DFT results

formula, space group, theory, electron effective mass at 14° from [101] [m_e], electron effective mass along [010] [m_e], electron effective mass at 7° from [10−1] [m_e]
CdMgP2O7, "C2, No. 5", r2SCAN, 0.48, 0.51, 0.57